First-principles data

ZnSiN2 [P21/c] | DFT-HSE06 | calculated band gap 4.41 eV
zinc-blende GeC [F-43m] | AM05 | calculated band gap 1.58 eV
NaLiBi2Se4 [P4mm] | PET-OMat-S (machine-learned potential) | volume 27.1 Å³/atom
rock-salt InN | DFT-PBEsol | formation energy 0.14 eV/atom [experimental value: InN (P63mc): formation enthalpy -4.2 kcal/mol (298 K)]
CoNi3Si8 [R-3m], -2% uniaxial strain along [100] | CHGNet 0.3.0 (machine-learned potential) | volume 13.1 Å³/atom
ZrSnSe4, sheet, +1.6% biaxial strain in its plane | PBE+SOC | work function 5.86 eV
Ta3NbIr4 [I4/mmm] | DFT-PBEsol | density of states within about 0.2 eV of the Fermi level 0.747 states/eV per atom
HfSi2 [I4/mmm] | DFT-r2SCAN (remark: without LO-TO splitting) | highest zone-center phonon 292 cm-1